We ran PBE0 on N on O's site next to Y on La's site in hexagonal La2O3 (P-3m1) (remark: the host may rearrange around N_O–Y_La(+4); the host may rearrange around N_O–Y_La(+3)) and found that its transition level (3+/4+) above Ev is 2.05 eV.

When HgMgTe2 (#122) is calculated with r2SCAN+rVV10 with HSE06 band edges, the p-type Fermi-level pinning energy relative to the valence band maximum is 0.14 eV and the n-type doping limit (E_CBM − EF) is 0.15 eV.